| Crystal | Symmetry | System | Theory | Remark | Result |
|---|---|---|---|---|---|
| CuAu-ordered In0.5Al0.5As | - | neutral aluminum monovacancy, under -2.4% of biaxial strain in the (001) plane, 32-atom cell, from the pure elements | PBEsol | - | E_f 3.6 eV |
| MgTe3 | P-42_1m, No. 113 | (100) facet, 7.8 Å film | r2SCAN | doubtful: the cells may differ in a second way, such as a distortion that only some of them made, so their differences needn't come from the stated change | VBM depth below vacuum 5.5 eV |
| TiSnSe4 | P2/m, No. 10 | sheet, 1 layer | PBE | - | electronic density of states near the Fermi level (within about 0.2 eV) 0.213 states/eV per atom |
| BN | P-6m2, No. 187 | sheet, 1 layer | LDA | - | VBM depth below vacuum 6.1 eV |
| HfZrAs4 | Pmn21 | - | PET-OMat-S (machine-learned potential) | - | lowest zone-centre optic mode frequency (negative when imaginary) 75.25 1/cm |
| ordered K0.25Rb0.75NaTe | P-43m, No. 215 | - | SevenNet-0+D3(BJ) (machine-learned potential) | - | volume 40 A^3/atom |
| GeSiCSn | P3m1, No. 156 | neutral silicon self-interstitial, 32-atom cell | LDA | - | calculated energy of the lowest unoccupied state relative to the highest occupied state 0.000 eV |
| L12 TaCo3 | Pm-3m, No. 221 | scandium substituting for tantalum, 1 in 8 | r2SCAN | - | substitution energy E_sub 0.8 eV |
| Pd3Ag | I4/mmm, No. 139 | (100) facet, 3.9 Å film | EAM (force field) | - | E_surf 1.5 J m-2 |
| AlBSbP | I2_12_12_1, No. 24 | - | HSE06 | doubtful: it includes the strain energy of another functional's geometry | mixing enthalpy with respect to P-4m2 AlBSb2 and P-4m2 AlBP2 40.02 meV atom⁻¹ |
| YRe2SiB | Cmcm, No. 63 | - | RPBE | - | volume 16 A^3/atom |
| ordered Al0.4In0.4Ga0.2P | Pm, No. 6 | neutral indium monovacancy (site 4 of 4), 40-atom cell, from the pure elements | PBE+D3(BJ) | doubtful: it includes the strain energy of another functional's geometry | E_f 4.4 eV |
| WTe2 | - | niobium substituting for tungsten in a sheet, 8.33% Nb | PBEsol | - | out-of-plane distance between the outermost atoms 4.199 Å; ⟨dNN⟩ (dopant site, 8-fold coordination) 2.812 Å; areal strain based on area per atom 0.012 % |
| ordered In0.5Ga0.25Al0.25P | R3m, No. 160 | neutral gallium-on-indium antisite defect (site 2 of 2), 32-atom cell | r2SCAN | - | average outward displacement of the defect's nearest neighbors -0.129 Å; largest displacement of a host atom 0.149 Å |
| HfSi2N4 | Cc | - | PBE | doubtful: it includes the strain energy of another functional's geometry | formation energy per atom -1.3 eV/atom |
| ordered Cd0.75Zn0.25Se | Cm, No. 8 | (010) facet, 6.3 Å film | HSE06@PBE | - | electron affinity χ 3.7 eV |